Si(110) surface with all other sites capped by H, band of the Si-H stretch of SiH2 bonded to two Si (2 modes per cell) at the reacting site before the step Si2H5* → SiH* + SiH4(g) (at two bonded surface atoms (Si-Si2H5 and Si-H)), cell area 1.3 nm² by r2SCAN+rVV10 → average interatomic distance in the bonds that stretch 1.487 angstrom, longitudinal interatomic force constant (Cartesian IFC) of the bond 16.4 eV/Å²
alpha-cristobalite SiO2 (101) surface carrying 4.9 × 10¹⁴ single silanols/cm², band of the Si-I stretch of I bonded to Si (mixed with the skeletal bend at SiH2 bonded to I and O; one mode per cell) at the reacting site after the step O-H* + SiH2I2 → O-SiH2I* + HI, cell area 1.6 nm² by r2SCAN+rVV10 (remark: the product may have lower forms) → average interatomic distance in the bonds that stretch 2.470 angstrom, longitudinal interatomic force constant (Cartesian IFC) of the bond 8.1 eV/Å²
β-Si3N4(0001) with 6.0 NH2/nm² and 6.0 NH/nm², band of the antisymmetric Mo-Cl stretch of Cl bonded to Mo (mixed with the skeletal bend at Mo bonded to three Cl and two N; skeletal bend at Si bonded to four N; one mode per cell) at the reacting site after the step N-MoCl4* + NH3 → N-MoCl3(NH2)* + HCl (earlier: MoCl5 binds at N-H and loses Cl as HCl; one surface proton had also moved), cell area 1.5 nm² by rev-vdW-DF2 (remark: the product may have lower forms) → average interatomic distance in the bonds that stretch 2.379 angstrom